Task: estimate the HSE06 result for Na₂PbGeTe₂Se₂ in No. 42 (remark: doubtful: it includes the strain energy of another functional's geometry).
Answer: energy of mixing from Na2PbGeSe4 and Na2PbGeTe4 in the Cm structure -1.928 meV/atom